Simulation summary

Calculations on Pd substituting for Fe in bcc Fe (Im-3m) (12.5% Pd) with r2SCAN+SOC yield a DOS near E_F (about ±0.4 eV) of 0.628 states/eV per atom, a net μ_spin per cell of 19.77 μB, a largest atomic spin magnetic moment of 2.907 μB and a magnitude of the largest atomic orbital magnetic moment of 0.049 μB.
Calculations on a neutral vacant hydrogen site (Va_H) (site 4 of 5) in KMgH9C2O10 (P-1, no. 2) (46-atom supercell, referenced to the pure elements) with r2SCAN+D3(BJ)-ATM (remark: doubtful: it includes the strain energy of another functional's geometry) yield a defect formation energy of 3.2 eV.